Calculated properties

According to HSE06, a vacancy of Si in beta-Si3N4 [P63/m] (charge 0, spin 1, about Cs symmetry, nucleus: Si with 4 N at 1.70 to 1.74 Å, 1.7 Å from the atom with the most spin, mean of 2 alike) (remark: the isotropic part lacks core polarization) has a smallest-magnitude principal value of the ²⁹Si hyperfine tensor of 15.1 MHz, a ²⁹Si hyperfine parameter A_2 (principal values ordered by magnitude) of 16.4 MHz and a ²⁹Si A-tensor eigenvalue of greatest magnitude of 16.5 MHz.

According to HSE06, an Al substitutional adjacent to a Zn substitutional in diamond cubic silicon (charge 0, spin 1/2, about Cs symmetry, nucleus: Si with 3 Si at 2.32 to 2.37 Å and 1 Zn at 2.39 Å, with the most spin, mean of 2 alike) (remark: the cell is far too small for this state; the isotropic part lacks core polarization) has a smallest-magnitude principal value of the ²⁹Si hyperfine tensor of -17.6 MHz, a ²⁹Si hyperfine parameter A_2 (principal values ordered by magnitude) of -18.4 MHz and a ²⁹Si A-tensor eigenvalue of greatest magnitude of -71.5 MHz.

According to HSE06, Si-site P in sinoite (disilicon dinitride oxide) (charge 0, spin 1/2, about C1 symmetry, nucleus: Si with 1 O at 1.62 Å and 3 N at 1.71 to 1.73 Å, 3.02 Å from the atom with the most spin) (remark: this charge is never the stable one; the isotropic part lacks core polarization) has a smallest-magnitude principal value of the ²⁹Si hyperfine tensor of -27.5 MHz, a ²⁹Si hyperfine parameter A_2 (principal values ordered by magnitude) of -27.8 MHz and a ²⁹Si A-tensor eigenvalue of greatest magnitude of -33.7 MHz.

At the HSE06 level, As on Si's site next to a vacancy of Si in 4H-SiC [P63mc] (4H polytype, charge -2, spin 1/2, on the quasi-cubic site of Si and the quasi-cubic site of Si, about C1 symmetry, nucleus: Si with 4 C at 1.83 to 1.90 Å, 1.83 Å from the atom with the most spin) (remark: the isotropic part lacks core polarization) shows a smallest-magnitude principal value of the ²⁹Si hyperfine tensor of 33.0 MHz, a ²⁹Si hyperfine parameter A_2 (principal values ordered by magnitude) of 33.4 MHz and a ²⁹Si A-tensor eigenvalue of greatest magnitude of 35.7 MHz.

At the HSE06 level, Si-site B adjacent to Si-site Sn in low quartz (silica) (charge 0, spin 1/2, about C1 symmetry, nucleus: Si with 4 O at 1.61 to 1.63 Å, 3.86 Å from the atom with the most spin) (remark: the isotropic part lacks core polarization) shows a smallest-magnitude principal value of the ²⁹Si hyperfine tensor of 0.80 MHz, a ²⁹Si hyperfine parameter A_2 (principal values ordered by magnitude) of 1.31 MHz and a ²⁹Si A-tensor eigenvalue of greatest magnitude of 1.33 MHz.

According to HSE06, a germanium–silicon divacancy in zinc-blende SiGe (an ordered alloy, charge +1, spin 1/2, about Cs symmetry, nucleus: Si with 4 Ge at 2.39 to 2.43 Å, 3.92 Å from the atom with the most spin, mean of 2 alike) (remark: the isotropic part lacks core polarization) has a smallest-magnitude principal value of the ²⁹Si hyperfine tensor of -9.79 MHz, a ²⁹Si hyperfine parameter A_2 (principal values ordered by magnitude) of -10.3 MHz and a ²⁹Si A-tensor eigenvalue of greatest magnitude of -12.5 MHz.